Computed values

Crystal	Symmetry	Functional	Remark	Highest optical phonon frequency at Γ [1/cm]
In1 Pt2 Te3	P-3m1	PBEsol	without LO-TO splitting	149